Simulation summary

Formula; Space group; System; Functional; Remark; Result
initially bare Au(100), after adsorbing 0.7 Cl per nm²; -; 1.34 nm² cell; RPBE//r2SCAN+rVV10; r2SCAN+rVV10 missed its lab check on level shifts; "WF 5.08 eV; change in surface work function compared with the surface before modification 0.23 eV"
PtAl2; No. 225; unsupported 2.29-nm-thick nanosheet with (110) faces, made, number of atomic layers N = 11; r2SCAN meta-GGA; this method missed its lab check on elements' work functions; work function Φ 4.57 eV
Mo3Si; No. 223; unsupported Ø 0.78 nm nanowire with [100] axial orientation, made, modeled as a periodic Mo12Si4 cell of 16 atoms; r2SCAN meta-GGA; "this method missed its lab check on elements' work functions; magnetic here, unlike the bulk, perhaps spuriously"; work function Φ 4.35 eV
Ta2N; P-3m1; free-standing 1.96 nm thick (0001) film, 12 atomic layers, both faces Ta-terminated and cut 1.26 Å above the next N layer; RPBE on rescaled r2SCAN geometries; this method missed its lab check on elements' work functions; work function Φ 4.76 eV
Mo(111) slab with a MoO2 adsorbate layer; -; surface cell area 1.2 nm²; rev-vdW-DF2; -; "work function at a coverage of 8.3 per nm² 5.97 eV; average net Bader charge on each adsorbate at 8.3 nm^-2 -0.56 e; work function at a coverage of 10.0 per nm² 5.67 eV; average net Bader charge on each adsorbate at 10.0 nm^-2 -0.48 e; work function at a coverage of 10.8 per nm² 5.89 eV; average net Bader charge on each adsorbate at 10.8 nm^-2 -0.39 e"
Al3Ti; No. 139; unsupported 3.21-nm-thick nanosheet with (001) faces, made, D0₂₂ phase, N = 15 layers, double-sided Al termination; PBEsol on rescaled r2SCAN geometries; this method missed its lab check on elements' work functions; work function Φ 4.24 eV